Simulation summary

crystal & system & method & remark & result \\
\hline
3C-SiC (F-43m) with Se on 1.56% of the C sites (7.6×10²⁰ cm⁻³) & periodic array of neutral dopants, at the undoped r2SCAN lattice, no spin-orbit coupling & LAK on r2SCAN geometries & not checked against measurements & shift of the lowest split CBM level upon doping -0.505 eV; spectral weight of the lowest level of the split conduction band edge 31 %; energy shift on doping of the second-lowest component of the split conduction band minimum -0.006 eV; spectral weight of the first excited sublevel of the split conduction band minimum (CBM) 66 % \\
Fd-3m Ge with [Ti_Ge] = 1.4×10²¹ cm⁻³ (3.12% of lattice sites) & periodic charge-neutral doping, pristine r2SCAN lattice constants, SOC not included, using the L-valley conduction band edge & LAK on r2SCAN geometries & not checked against measurements & shift of the lowest split CBM level upon doping 0.029 eV; spectral weight of the lowest level of the split conduction band edge 64 %; energy shift on doping of the second-lowest component of the split conduction band minimum 0.494 eV; spectral weight of the first excited sublevel of the split conduction band minimum (CBM) 10 %; dopant-induced energy shift of the third-lowest level arising from conduction-band-edge splitting 1.417 eV; third-lowest split CB-edge level spectral weight 10 % \\
vanadium-doped SiGe (F-43m) with a dopant concentration of 7.3×10²⁰ atoms/cm³ (3.12% of the silicon replaced) & ordered alloy, neutral dopants in a periodic supercell, undoped r2SCAN lattice parameters, without SOC & TASK on r2SCAN geometries & not checked against measurements & energy change from undoped to doped crystal for the lowest majority-spin sublevel of the conduction band minimum -0.041 eV; spectral weight carried by the lowest component of the split majority-spin conduction band edge 49 %; doping-induced shift of the second-lowest majority-spin CBM sublevel 0.159 eV; spectral weight of the second-lowest level into which the conduction band edge splits, majority spin 22 %; doping-induced energy shift of the 3rd-lowest sublevel of the split conduction band edge, majority spin 0.337 eV; spectral weight of the third-lowest component of the split conduction band edge, spin majority 21 % \\
cubic SrTiO$_3$:Ce (Pm-3m) with Ce_Ti on 3.7% of Ti sites, 6.2×10²⁰ cm⁻³ & without spin-orbit coupling, periodic arrangement of neutral dopant atoms, undoped bulk r2SCAN cell dimensions & DFT (r2SCAN) & not checked against measurements; forms that distort the whole host were lower & shift of the lowest split CBM level upon doping 0.026 eV; spectral weight of the lowest level of the split conduction band edge 83 %; energy shift on doping of the second-lowest component of the split conduction band minimum 0.332 eV; spectral weight of the first excited sublevel of the split conduction band minimum (CBM) 15 % \\
3C-SiC (space group F-43m) doped with 3.0×10²¹ cm⁻³ Ti occupying 6.25% of the C sites & periodic dopant array, charge state q = 0, cell fixed to the undoped r2SCAN lattice, local symmetry 3m, no SOC & HSE06 on r2SCAN geometries & not checked against measurements; the conduction band edge is ill-defined & shift of the lowest split CBM level upon doping -3.453 eV; spectral weight of the lowest level of the split conduction band edge 7 %; energy shift on doping of the second-lowest component of the split conduction band minimum -1.004 eV; spectral weight of the first excited sublevel of the split conduction band minimum (CBM) 28 %; dopant-induced energy shift of the third-lowest level arising from conduction-band-edge splitting 0.389 eV; third-lowest split CB-edge level spectral weight 49 % \\
InGaZnO$_4$ (space group R3m) doped with 1.4×10²¹ cm⁻³ P on 11.1% of the In sites & periodically doped crystal, Ga and Zn segregated by layer, neutral dopants in a C$_s$ configuration, cell held at the pristine r2SCAN size and shape, no spin-orbit interaction & TASK on r2SCAN geometries & not checked against measurements; another form is close in energy, and other methods may prefer it; the conduction band edge is ill-defined & shift of the lowest split CBM level upon doping -1.515 eV; spectral weight of the lowest level of the split conduction band edge 22 %; energy shift on doping of the second-lowest component of the split conduction band minimum 0.312 eV; spectral weight of the first excited sublevel of the split conduction band minimum (CBM) 75 % \\
InGaZnO$_4$ (R3m) doped with thallium to 7.7×10²⁰ atoms/cm³ (6.25% of the zinc sites) & Ga/Zn layer-ordered crystal, periodic neutral dopants, pristine r2SCAN cell, no SOC & LAK on r2SCAN geometries & not checked against measurements & shift of the lowest split CBM level upon doping -0.189 eV; spectral weight of the lowest level of the split conduction band edge 92 %; energy shift on doping of the second-lowest component of the split conduction band minimum 1.355 eV; spectral weight of the first excited sublevel of the split conduction band minimum (CBM) 8 % \\
2H-MoTe2 (P63/mmc) with Si on 2.08% of the Te sites (5.4×10²⁰ cm⁻³) & bulk layered crystal, periodic array of neutral dopants, at the undoped r2SCAN+rVV10 lattice, no spin-orbit coupling & TASK on r2SCAN+rVV10 geometries & not checked against measurements & shift of the lowest split CBM level upon doping -0.022 eV; spectral weight of the lowest level of the split conduction band edge 73 %; energy shift on doping of the second-lowest component of the split conduction band minimum 0.042 eV; spectral weight of the first excited sublevel of the split conduction band minimum (CBM) 14 % \\
S-substituted GaAlAs$_2$ (P-4m2, 6.25% of the As sublattice, dopant concentration 1.4×10²¹ cm⁻³) & ordered alloy, neutral dopants in a periodic supercell, undoped r2SCAN lattice parameters, without SOC & HSE06 on r2SCAN geometries & not checked against measurements & shift of the lowest split CBM level upon doping -0.234 eV; spectral weight of the lowest level of the split conduction band edge 47 %; energy shift on doping of the second-lowest component of the split conduction band minimum -0.062 eV; spectral weight of the first excited sublevel of the split conduction band minimum (CBM) 49 % \\
Ge (Fd-3m) with Cd on 1.56% of the Ge sites (6.8×10²⁰ cm⁻³) & periodic array of neutral dopants, at the undoped r2SCAN lattice, no spin-orbit coupling, conduction band edge taken at L & TASK on r2SCAN geometries & not checked against measurements & shift of the lowest split CBM level upon doping 0.050 eV; spectral weight of the lowest level of the split conduction band edge 73 %; energy shift on doping of the second-lowest component of the split conduction band minimum 0.307 eV; spectral weight of the first excited sublevel of the split conduction band minimum (CBM) 14 % \\
InSb (F-43m) with Ge on 6.25% of the In sites (9.0×10²⁰ cm⁻³) & periodic array of neutral dopants, at the undoped r2SCAN+rVV10 lattice, no spin-orbit coupling & DFT (r2SCAN) & not checked against measurements; the doped cell's gap is inverted & shift of the lowest split CBM level upon doping -0.323 eV; spectral weight of the lowest level of the split conduction band edge 86 %; energy shift on doping of the second-lowest component of the split conduction band minimum 1.007 eV; spectral weight of the first excited sublevel of the split conduction band minimum (CBM) 11 % \\
MoS$_2$ (2H polytype, P63/mmc) containing 3.7×10²⁰ Ti atoms per cm³ on 2% of its Mo lattice sites & bulk layered structure, periodically repeated neutral impurities, r2SCAN+rVV10 lattice of the pure host, spin-orbit coupling not included & r2SCAN on r2SCAN+rVV10 geometries & not checked against measurements; its carriers just fill a band of the ordered array, and might be free in a random alloy & shift of the lowest split CBM level upon doping 0.023 eV; spectral weight of the lowest level of the split conduction band edge 89 %; energy shift on doping of the second-lowest component of the split conduction band minimum 0.069 eV; spectral weight of the first excited sublevel of the split conduction band minimum (CBM) 8 % \\